First-principles data

r2SCAN+rVV10 run on Ca-doped tetragonal (P42/nmc) ZrO₂ with Ca on 3.12% of cation sites and compensating vacancies on 1.56% of O sites, in-plane lattice fixed to the polar phase's (001) plane at -1% biaxial strain, most stable orientation of this phase, one Zr₃₁CaO₆₃ special quasirandom structure (remark: this method missed its lab check) finished: mean static dielectric constant at fixed strain = 42.3, out-of-plane static permittivity at fixed strain, fourfold axis in plane = 56.5, smallest principal component of the clamped static dielectric tensor = 19.4, intermediate principal static dielectric constant (strain-clamped) = 49.7, largest principal low-frequency dielectric constant, clamped (fixed strain) = 57.9
HSE06 on r2SCAN geometries run on a-InGaZnO₄ (low density, 4.75 g/cc), O atom (bonded to 2 In and 1 Zn; 3.11 Å from the defect) at an O vacancy (charge 0; the missing O was bonded to 2 In and 1 Ga; nearest metals In at 1.7 Å, Ga at 1.7 Å, In at 1.8 Å, Zn at 3.4 Å and In at 3.8 Å) (remark: such values missed their lab check; a learned potential made the glass; the sign means little, as η is near 1) finished: ¹⁷O C_Q = 4.55 MHz